Computed values

amorphous Ga-Zn oxide (Ga:Zn = 1:5), Zn atom (bonded to 4 O; 2.94 Å from the defect) at interstitial H (charge -1; as a hydroxyl; nearest metals Zn at 2.4 Å, Ga at 2.4 Å, Zn at 2.5 Å, Zn at 2.7 Å and Zn at 2.7 Å) by HSE06 on r²SCAN geometries (remark: such values missed their lab check; a learned potential made the glass; metals trap two of the electrons, and in HSE06 such forms are almost never as stable as charge +1; includes a lasting rearrangement of the glass) → quadrupole coupling C_Q of ⁶⁷Zn 32.2 MHz
amorphous In-Zn oxide (In:Zn = 1:2), Zn atom (bonded to 5 O; 3.55 Å from the defect) at interstitial H (charge -1; as a hydroxyl; nearest metals Zn at 2.2 Å, Zn at 2.4 Å, Zn at 2.5 Å, Zn at 2.5 Å and Zn at 2.6 Å) by LAK on r²SCAN geometries (remark: such values missed their lab check; a learned potential made the glass; it may ionize in a larger cell; metals trap two of the electrons, and in HSE06 such forms are almost never as stable as charge +1; includes a lasting rearrangement of the glass) → quadrupole coupling C_Q of ⁶⁷Zn 17.9 MHz